DFT results

formula & symmetry & method & highest Γ-point phonon frequency without LO–TO splitting [cm-1] & minimum optical vibrational frequency [cm-1] \\
\hline
Sn2Au2Ba & No. 129 & r2SCAN & 145 & -14 \\